| compound | space group | system | method | remark | electron effective mass [m_e] |
|---|---|---|---|---|---|
| CdSrBaAs2 | #36 | - | HSEsol | - | 0.13 |
| Ga2SSe2 | #8 | - | optPBE-vdW | - | 0.17 |
| CuAsO2 | #2 | 2D sheet, 3L | r2SCAN+D3(BJ) | - | 1.43 |
| AgScKFrCl6 | #216 | - | MS1 | - | 0.59 |
| Ag2NaAsO4 | #121 | - | DFT (LDA) | - | 0.26 |
| VH4O2I2 | #12 | - | PBEsol+SOC | doubtful | 1.10 |
| Mg2GeO4 (magnesium orthogermanate) | #227 | - | mTASK | - | 0.39 |
| Bi3SbSi6S18 | #143 | - | DFT-PBEsol | - | 0.76 |
| Sn2BaTe3 | #26 | - | DFT-r2SCAN | - | 0.23 |
| Mo3TeSSe4 | #8 | - | GFN1-xTB (tight binding) | doubtful: it relaxed to a cell whose proportions differ from the given one's by over 8% | 1.06 |
| GaAl4N5 | Immm | - | DFT-PBEsol | - | 0.52 |
| HgNO3I | #62 | - | rVV10 | - | 0.70 |
| MgSn5Te6 | C2/m | - | rSCAN | doubtful: the gap is so narrow that the bands may be inverted | 0.22 |
| PtSn2S6 | #148 | - | sX-LDA | - | 0.79 |
| LuInI6 | C2 | sheet, 2 layers | PBEsol+D3 | - | 0.84 |
| Ga4Al2AsP5 | #1 | - | DFT-PBEsol | doubtful | 0.32 |